LDA gives InCu2ScO4 (space group No. 164) a theoretical lowest direct band-gap energy E_dir of 1.216 eV. revPBE+D3(BJ) gives MgCu2O4 (space group I41/a) (at 3 GPa) a theoretical band gap E_g of 0.60 eV. PBE gives Ge3Si3N8 (space group No. 5) (uniaxial [100] strain of +0.5%) an electron effective mass of 0.34 m0. r2SCAN gives Cd2SSe (space group Cm) a minimum first-shell coordination distance d_min of S of 2.553 Å and a longest S–neighbour distance in the first coordination sphere of 2.575 Å. PBE+U gives In2Zn2Co2O7 (space group No. 194) a maximum atom-resolved spin moment of 2.710 Bohr magnetons. PBE gives Cr2MnB2 (space group Pnnm) a V/N of 8.8 Å^3/atom. PBE gives Hf2ZrTiO8 (space group Pmm2) (+2% biaxial strain in the (001) plane, other dimensions held) an average nearest-neighbor distance of 1.968 Å, a minimum first-shell coordination distance d_min of Zr of 1.990 Å and a longest Zr–neighbour distance in the first coordination sphere of 2.124 Å. PBE predicts that GeSb2Se2Te2 (space group No. 44) has a V/N of 30.6 Å^3/atom. r2SCAN predicts that LaCeLi2Sn2 (space group P-6m2) (on the lattice of LaCeCu2Sn2) (remark: doubtful) has a density of states within about 0.4 eV of the Fermi energy of 0.758 states/eV per atom and an electron spin polarization in an energy window around E_F of 71.79 %. MACE-MPA-0 (machine-learned potential) gives Ti3HfSe8 (space group No. 65) a V/N of 21.2 Å^3/atom. PBE+U gives Pt6Gd2Sr4O13 (space group No. 69) a net magnetic moment μ of 0.56 μ_B/atom. PBEsol gives ZnSiCS (space group No. 156) (in the unit cell of CdSiCS) a lowest zone-centre optic mode frequency (negative when imaginary) of 130.4 1/cm.